Simulation summary

Compound  System  Theory  Remark  Result
gaseous AsMe2(NHMe)  name: dimethyl(methylamino)arsine  binary-encounter-Bethe (BEB) theory on Hartree-Fock orbitals with an ωB97M-V threshold  not checked against measurements  peak total electron-impact ionization cross section 15.0 Å²; electron energy at the peak of the ionization cross section 70 eV
the reaction cyclo[CH(O)CHCHCHCH]* → CHCHCHCHCHO* on Mo(110)  -  optB88-vdW//rev-vdW-DF2  not checked against measurements  reaction energy (each species adsorbed separately) -0.40 eV